First-principles data

monoclinic PdCs₂IClBr₂ in Pm, no. 6 by DFT (PBEsol) (remark: without LO-TO splitting) -> highest zone-center phonon 302 cm⁻¹
tetragonal Rh₂NpGe₂ in I4/mmm, no. 139, under biaxial strain of +1% in the (110) plane by AM05 -> density of states within about 0.2 eV of the Fermi level 2.115 states/eV per atom, spin polarisation near the Fermi level 78.71 %, largest spin moment on one atom 3.744 μB
orthorhombic PbAg₆Mg₅ in Immm, no. 71 by r2SCAN+SOC -> volume 18.8 Å³ per atom
rhombohedral Al₂Ga₄InSb₇ in R3m, no. 160 by r2SCAN meta-GGA -> formation energy -0.22 eV per atom
monoclinic Y₃La₃P₂As₄ in C2, no. 5, +1.5% strain applied along the [010] axis by DFT (PBEsol) -> volume 25.7 Å³ per atom
hexagonal MnNb₃O₆ in P6₃22, no. 182 by MACE-MPA-0 (machine-learned potential) -> lowest optical phonon at the zone centre (negative if imaginary) 34.43 cm⁻¹
monoclinic GaAg₂Au₂ in C2/c, no. 15 by SevenNet-l3i5 (machine-learned potential) -> volume 17.8 Å³ per atom
tetragonal Sn₇Si in P-4m2, no. 115 by r2SCAN meta-GGA -> volume 33.2 Å³ per atom